Calculated properties

We ran PET-OMAD-S (machine-learned potential) on Cu5Ir2 (C2/m) and found that its V/N is 12.3 Å^3/atom. We ran PET-OMat-S (machine-learned potential) on CLaZr (Pmmn) and found that its compression modulus is 34 GPa. When Pb2Se3Te2Zn3 (R3m) is calculated with MACE-MPA-0+D3(BJ) (machine-learned potential), the V/N is 30.6 Å^3/atom. We ran DFT-LDA on MoNb3V8 (P-4m2) (remark: doubtful: it includes the strain energy of another functional's geometry) and found that its formation energy referenced to the Fd-3m phases of NbV2 and MoV2 is -13.11 meV per atom. When Mg2O4Zr (Imma) is calculated with MACE-MPA-0 (machine-learned potential), the V/N is 12.2 Å^3/atom. When Pb4CdTeSe4 (I4/m) is calculated with GFN1-xTB (tight binding), the compression modulus is 55 GPa. When C4MoTa3 (Pmmm) is calculated with GGA-PBEsol, the compression modulus is 346 GPa. When IrNbTi2 (Ama2) is calculated with PET-OMAD-S (machine-learned potential), the lowest optical-branch frequency at the BZ center (negative for an imaginary mode) is 115.0 1/cm.